low-density non-crystalline InGaZnO4 (mass density 5.53 g/cm³), O atom (bonded to 4 In; 3.43 Å from the defect) at interstitial H (charge +1; as a hydroxyl; nearest metals Zn at 2.5 Å, In at 2.6 Å, In at 2.6 Å, In at 2.7 Å and Ga at 2.9 Å)
functional: HSE06 on r2SCAN geometries
remark: such values missed their lab check; a learned potential made the glass
¹⁷O C_Q: 3.57 MHz